First-principles data

compound & space group & system & method & theoretical VBM–CBM gap [eV] \\
\hline
O2 Pd1 Ru1 & #166 & - & HSE06 & 0.00 \\
Al2 As5 B2 Ga1 & #160 & - & mTASK & 0.87 \\
Mo1 Ta2 Ti1 & #71 & - & HSE06 & 0.00 \\
Al1 Ga1 Se5 & #82 & at 1.5 GPa & HSE06 & 2.36 \\